## BiIn3Sb2Te9 (Cm), nanosheet, number of layers: 1
HSE06+D3(BJ) results
remark: doubtful
ionisation energy: 5.43 eV

## ScNi2Au (P4/mmm)
LDA results
remark: doubtful
D(E) averaged from about 0.4 eV below to about 0.4 eV above E_F: 0.379 states/eV per atom

## Ba2Ir3O9 (I23), La at the Ba position, 1 out of 4
LDA results
D(E) averaged from about 0.4 eV below to about 0.4 eV above E_F: 0.586 states/eV per atom

## Cs2Li2SiO4 (P-1)
HSE06 results
computed bandgap energy: 5.56 eV